r²SCAN+rVV10 shifted to the HSE06 gap run on Sr₄GeP₄ in P4₂/nmc, tetragonal finished: ordinary refractive index at 589 nm = 3.42, refractive index at 589 nm for light polarized along c = 3.22
r2SCAN run on Sc₆CoIr₅ in Cmmm, orthorhombic finished: electron occupation of the 3d subshell per scandium atom = 1.9, mean energy of the filled scandium 3d states measured from the Fermi level = -2.70 eV, electron occupation of the 3d subshell per cobalt atom = 7.9, mean energy of the filled cobalt 3d states measured from the Fermi level = -1.84 eV, electron occupation of the 5d subshell per iridium atom = 8.1, mean energy of the filled iridium 5d states measured from the Fermi level = -3.00 eV
r²SCAN+rVV10 run on K₂Ce₂SnSe₆ in C2/m, monoclinic finished: volume per atom = 32.2 Å³/atom
r2SCAN run on Sc2InAl in Pmmm finished: electron occupation of the 3p subshell per aluminum atom = 2.4, mean energy of the filled aluminum 3p states measured from the Fermi level = -2.49 eV
r2SCAN run on LaRh2Al2 in I4/mmm finished: modulus of elasticity in shear = 40.2 GPa, Young modulus = 108 GPa, Poisson's ratio σ = 0.34, ρ_calc = 6.99 g/cm^3, bulk modulus = 116 GPa, universal elastic anisotropy (AU) = 0.14
r2SCAN run on Ba₂Ir₃PdSb₄ in P4̄m2, tetragonal finished: volume per atom = 23.4 Å³/atom
r2SCAN run on Co₃Ga₂Ge in Cmmm, orthorhombic finished: electron occupation of the 4s subshell per germanium atom = 1.3, mean energy of the filled germanium 4s states measured from the Fermi level = -10.08 eV, electron occupation of the 4p subshell per germanium atom = 2.9, mean energy of the filled germanium 4p states measured from the Fermi level = -5.06 eV
r2SCAN run on Sr₂Mg₂Al₁₅ in R3̄m, rhombohedral finished: Al–Al nearest-neighbor distance = 2.74 angstrom, Mg–Mg nearest-neighbor distance = 2.87 angstrom, minimum strontium–aluminum bond distance d_min = 3.36 angstrom
r2SCAN run on FeNiRhZn in F4̄3m, cubic finished: fractional change in magnetic moment per fractional change in volume = 0.81, bulk modulus = 186 GPa
r²SCAN+rVV10 shifted to the HSE06 gap run on Tl₂Ca(SeO₃)₂ in C2/m, monoclinic finished: refractive index at 13° from [001] at a wavelength of 589 nm = 2.04, nb(589 nm) = 2.15, principal refractive index at 589 nm (33° from a) = 2.17
r2SCAN run on KGdP4O12 in P21 finished: bulk modulus B = 53 GPa
r2SCAN run on La4NbN5 in I4 finished: volume per atom = 16.9 Å³/atom
r2SCAN run on Ag2Sn2Bi in P4/mbm finished: Ag–Ag nearest-neighbor distance = 2.93 angstrom, minimum silver–tin bond distance d_min = 2.99 angstrom, minimum silver–bismuth bond distance d_min = 3.27 angstrom
r2SCAN run on Sr₂Cu₄GeSb₃ in P4̄m2, tetragonal finished: unscreened Drude ħω_p = 3.04 eV, minimum unscreened plasma energy over polarizations = 2.71 eV, first (lowest) plasmon energy = 13.75 eV, fraction of incident sunlight absorbed by an opaque specimen = 48 %, light transmittance τv of a 10 nm layer = 40 %, width of the photon-energy range with hyperbolic dispersion = 0.27 eV
r²SCAN+rVV10 shifted to the HSE06 gap run on C₁₀H₁₀Cl₂O₃ in P2₁, monoclinic finished: long-wavelength refractive index = 1.74, ε∞ = 3.03, real part of the complex refractive index at 589 nm = 1.78, optical birefringence (λ → ∞) = 0.267, Δn(589 nm) = 0.297, Abbe value = 29
HSE06 run on ZnV₃O₈ in P2₁/m, monoclinic finished: theoretical energy band gap = 2.11 eV
r2SCAN run on BaAg₂ZnGa in Imm2, orthorhombic finished: ε2^inter(0.5 eV) = 66, ε2^inter(0.75 eV) = 48, ε2^inter(1 eV) = 37, ε2^inter(1.25 eV) = 27, ε2^inter(1.5 eV) = 32, ε2^inter(2 eV) = 16
r2SCAN run on SrCuS₂ in P4/nmm, tetragonal finished: Cu NQCC (absolute value) = 39.1 MHz, highest NQR transition frequency for Cu = 19.5 MHz
r2SCAN run on Ba₂Rh₂Ga₃ in C2/m, monoclinic finished: real part of the relative permittivity at 633 nm = -0.26, absorptive part ε2 of the complex permittivity for 633 nm light = 14
HSE06 run on Na₂RaFeV₂O₈ in C2/m, monoclinic finished: theoretical lowest direct bandgap = 2.32 eV, theoretical Eg (with SOC) = 2.20 eV
r²SCAN+rVV10 run on TaTe2 in Fmm2 finished: PDOS(EF) of tantalum 5d orbitals per eV per atom of Ta = 0.25, PDOS(EF) of tellurium 5s orbitals per eV per atom of Te = 0.005, PDOS(EF) of tellurium 5p orbitals per eV per atom of Te = 0.048
r2SCAN run on Sc₆RhTe₂ in P6̄2m, hexagonal finished: L* value = 72, color coordinate a* = 7, color parameter b* = 7, chroma C* = 10
r2SCAN run on CaAu₂ in Imma, orthorhombic finished: elastic tensor component C44 = 15.1 GPa, elastic tensor component C55 = 16.5 GPa, elastic tensor component C66 = 18.8 GPa
r2SCAN run on SrAg₃Ti₄O₁₂ in Im3̄, cubic finished: total magnetic moment per atom = 0.00 Bohr magnetons per atom